Computed values

When one Xe atom in phosphosilicate glass (PSG) with P:Si = 1:8 (Si32P4O74 model) (static geometry at the minimum-energy site of one simulation cell, centre 2.72 Å from the closest atom of the guest-free glass, closest contact Xe···O = 2.98 Å) is calculated with r2SCAN+rVV10 (remark: the glass is a bond-switching model), the highest harmonic vibrational wavenumber of the guest in the rigid glass is 110 cm⁻¹, the ω_harm of the guest (2nd highest mode, fixed host) is 70 cm⁻¹ and the 3rd highest harmonic frequency of the guest (host atoms fixed) is 40 cm⁻¹.

We ran r2SCAN+rVV10 on one Kr atom in Si28B24N54C8H10 model of amorphous SiBCN with 8 at.% hydrogen (at one cell's bottleneck, in a ring of 3 Si, 4 B, 1 C and 6 N atoms, centred 1.44 Å from the nearest atom of the undisturbed glass, closest contact Kr to H 2.46 Å, at the transition state) (remark: the glass is a bond-switching model; bonds of the glass change) and found that its highest harmonic vibrational wavenumber of the guest in the rigid glass is 200 cm⁻¹ and its ω_harm of the guest (2nd highest mode, fixed host) is 130 cm⁻¹.

When one CO2 molecule in Si4O5N2 (amorphous) (static geometry at the minimum-energy site of one simulation cell, centre 2.87 Å from the closest atom of the guest-free glass, closest contact C···O = 2.86 Å) is calculated with r2SCAN+rVV10 (remark: a learned potential made the glass; for the intact gas, which may also react with the glass), the 7th highest harmonic vibrational wavenumber of the guest in the rigid glass is 100 cm⁻¹, the 8th highest harmonic vibrational wavenumber of the guest in the rigid glass is 90 cm⁻¹ and the 9th highest harmonic vibrational wavenumber of the guest in the rigid glass is 60 cm⁻¹.

When one CH4 molecule in H-free a-SiO_xC_y with 9 at.% C (cell composition Si42C10O64) (static geometry at the minimum-energy site of one simulation cell, centre 3.49 Å from the closest atom of the guest-free glass, closest contact H···O = 2.76 Å) is calculated with r2SCAN+rVV10 (remark: the glass is a bond-switching model), the highest harmonic vibrational wavenumber of the guest in the rigid glass is 3130 cm⁻¹, the ω_harm of the guest (2nd highest mode, fixed host) is 3130 cm⁻¹, the 3rd highest harmonic frequency of the guest (host atoms fixed) is 3120 cm⁻¹, the 4th highest harmonic vibrational wavenumber of the guest in the rigid glass is 3010 cm⁻¹, the 5th highest harmonic vibrational wavenumber of the guest in the rigid glass is 1540 cm⁻¹ and the 6th highest harmonic vibrational wavenumber of the guest in the rigid glass is 1540 cm⁻¹.

We ran r2SCAN+rVV10 on one Ne atom in Nb2O5 (amorphous) (single-cell bottleneck in a ring containing 5 niobium and 5 oxygen atoms, center-to-nearest-atom distance 2.13 Å in the pristine glass, closest approach 2.33 Å between Ne and O, evaluated at the transition state) (remark: a learned potential made the glass) and found that its highest harmonic vibrational wavenumber of the guest in the rigid glass is 320 cm⁻¹ and its ω_harm of the guest (2nd highest mode, fixed host) is 260 cm⁻¹.

When one Cl2 molecule in fluorinated silicate glass (SiOF) containing 7 at.% F (Si36F8O68 cell) (static geometry at the minimum-energy site of one simulation cell, centre 2.8 Å from the closest atom of the guest-free glass, closest contact Cl···O = 2.82 Å) is calculated with r2SCAN+rVV10 (remark: the glass is a bond-switching model), the highest harmonic vibrational wavenumber of the guest in the rigid glass is 550 cm⁻¹, the ω_harm of the guest (2nd highest mode, fixed host) is 120 cm⁻¹, the 3rd highest harmonic frequency of the guest (host atoms fixed) is 90 cm⁻¹, the 4th highest harmonic vibrational wavenumber of the guest in the rigid glass is 80 cm⁻¹, the 5th highest harmonic vibrational wavenumber of the guest in the rigid glass is 70 cm⁻¹ and the 6th highest harmonic vibrational wavenumber of the guest in the rigid glass is 50 cm⁻¹.

We ran r2SCAN+rVV10 on one Cl2 molecule in porous OSG (SiCOH) with CH3/Si = 2/3 (Si27C18O45H54 cell) (TS geometry at one supercell's bottleneck, centred 2.44 Å from the nearest atom of the empty host, with a closest Cl–H contact of 2.81 Å) (remark: the glass is a bond-switching model; for the intact gas, which may also react with the glass) and found that its highest harmonic vibrational wavenumber of the guest in the rigid glass is 560 cm⁻¹, its ω_harm of the guest (2nd highest mode, fixed host) is 110 cm⁻¹, its 3rd highest harmonic frequency of the guest (host atoms fixed) is 70 cm⁻¹, its 4th highest harmonic vibrational wavenumber of the guest in the rigid glass is 50 cm⁻¹ and its 5th highest harmonic vibrational wavenumber of the guest in the rigid glass is 30 cm⁻¹.

When one H2O molecule in Si40O40N18C10H14 model of amorphous SiOCN with 11 at.% hydrogen (at one cell's bottleneck, in a ring of 9 Si, 2 C, 2 N and 5 O atoms, centred 2.24 Å from the nearest atom of the undisturbed glass, closest contact O to H 2.26 Å, at the transition state) is calculated with r2SCAN+rVV10 (remark: the glass is a bond-switching model; for the intact gas, which may also react with the glass), the highest harmonic vibrational wavenumber of the guest in the rigid glass is 3830 cm⁻¹, the ω_harm of the guest (2nd highest mode, fixed host) is 3730 cm⁻¹, the 3rd highest harmonic frequency of the guest (host atoms fixed) is 1610 cm⁻¹, the 4th highest harmonic vibrational wavenumber of the guest in the rigid glass is 440 cm⁻¹, the 5th highest harmonic vibrational wavenumber of the guest in the rigid glass is 350 cm⁻¹ and the 6th highest harmonic vibrational wavenumber of the guest in the rigid glass is 280 cm⁻¹.

We ran r2SCAN+rVV10 on one H2O molecule in a-SiO2 with a low mass density (static geometry at the minimum-energy site of one simulation cell, centre 2.45 Å from the closest atom of the guest-free glass, closest contact H···O = 2.06 Å) (remark: the glass is a bond-switching model) and found that its 7th highest harmonic vibrational wavenumber of the guest in the rigid glass is 250 cm⁻¹, its 8th highest harmonic vibrational wavenumber of the guest in the rigid glass is 230 cm⁻¹ and its 9th highest harmonic vibrational wavenumber of the guest in the rigid glass is 190 cm⁻¹.

When one H2O molecule in hydrogenated amorphous silicon carbonitride (SiCN:H) with 21% H (modelled as Si46N32C26H28) (at one cell's bottleneck, in a ring of 9 Si, 4 C and 5 N atoms, centred 1.68 Å from the nearest atom of the undisturbed glass, closest contact H to N 1.52 Å, at the transition state) is calculated with r2SCAN+rVV10 (remark: the glass is a bond-switching model; for the intact gas, which may also react with the glass), the highest harmonic vibrational wavenumber of the guest in the rigid glass is 3770 cm⁻¹, the ω_harm of the guest (2nd highest mode, fixed host) is 2880 cm⁻¹, the 3rd highest harmonic frequency of the guest (host atoms fixed) is 1540 cm⁻¹, the 4th highest harmonic vibrational wavenumber of the guest in the rigid glass is 990 cm⁻¹, the 5th highest harmonic vibrational wavenumber of the guest in the rigid glass is 710 cm⁻¹ and the 6th highest harmonic vibrational wavenumber of the guest in the rigid glass is 410 cm⁻¹.

When one He atom in ZrO2 (amorphous) (single-cell bottleneck in a ring containing 3 zirconium and 3 oxygen atoms, center-to-nearest-atom distance 1.29 Å in the pristine glass, closest approach 1.98 Å between He and O, evaluated at the transition state) is calculated with r2SCAN+rVV10 (remark: a learned potential made the glass; bonds of the glass change), the highest harmonic vibrational wavenumber of the guest in the rigid glass is 810 cm⁻¹ and the ω_harm of the guest (2nd highest mode, fixed host) is 710 cm⁻¹.

We ran r2SCAN+rVV10 on one HF molecule in OSG network (SiCOH) of composition Si32C16O48H32 whose bridging units are 25% CH2 (single-cell bottleneck in a ring containing 7 silicon and 7 oxygen atoms, center-to-nearest-atom distance 2.42 Å in the pristine glass, closest approach 1.59 Å between H and O, evaluated at the transition state) (remark: the glass is a bond-switching model) and found that its highest harmonic vibrational wavenumber of the guest in the rigid glass is 3480 cm⁻¹, its ω_harm of the guest (2nd highest mode, fixed host) is 810 cm⁻¹, its 3rd highest harmonic frequency of the guest (host atoms fixed) is 660 cm⁻¹, its 4th highest harmonic vibrational wavenumber of the guest in the rigid glass is 250 cm⁻¹ and its 5th highest harmonic vibrational wavenumber of the guest in the rigid glass is 180 cm⁻¹.